DFT results

DFT (r2SCAN) run on amorphous InGaZnO4 (cooled at 270 K/ps), O atom (bonded to 1 In, 1 Ga and 2 Zn; 3.59 Å from the defect) at an O vacancy (charge 0; the missing O was bonded to 2 In and 1 Ga; nearest metals In at 1.7 Å, In at 2.1 Å, Ga at 2.4 Å, Ga at 3.1 Å and Ga at 3.4 Å) (remark: not checked against measurements; a learned potential made the glass; the structure isn't a minimum in HSE06; with the core hole its sign may differ) finished: O 1s binding energy shift without final-state effects, relative to the O average in the defect-free film = -0.26 eV, initial-state chemical shift of the O 1s XPS binding energy from the same atom's defect-free value = 0.01 eV
DD-r²SCAN run on HfO2 in Pca21, interstitial H next to interstitial H, in its lowest form at each charge (remark: not checked against measurements) finished: lowest principal value of the defect elastic dipole, q = -2, Fermi energy at the valence-band maximum (expansion positive) = -0.7 eV, intermediate principal value of the elastic dipole tensor (positive = expansive) for charge state -2, Fermi level at the VBM = 11.3 eV, highest elastic dipole principal value for the defect with charge -2, Fermi level at the top of the valence band (expansion positive) = 19.7 eV